Simulation summary

| formula | space group | system | theory | result |
|---|---|---|---|---|
| Ti2Rh3Cu | P-3m1 | - | HSE06 | density of states N(E) averaged over approximately EF ± 0.4 eV 0.218 states/eV per atom |
| Fe5Ni6Ge | - | (001)-oriented film, thickness: approx. 10 Å, indexing: ordered cell | GAM | density of states N(E) averaged over approximately EF ± 0.2 eV 0.836 states/eV per atom; spin polarization near EF -63.71 %; highest spin moment of any atom 3.132 Bohr magnetons |